Simulation summary

crystal, system, functional, remark, length of the shortest In–Te bond at the 4-coordinated In site [Å], longest In–Te contact around In in 4-fold coordination [Å], length of the shortest In–Te bond at the 6-coordinated In site [Å], longest In–Te contact around In in 6-fold coordination [Å]
single-layer In2Te3 with an α-In2Se3-type structure, "relaxed from a polar start, fourfold metal below and sixfold above", r2SCAN+rVV10, not checked against measurements, 2.72, 2.84, 2.90, 3.08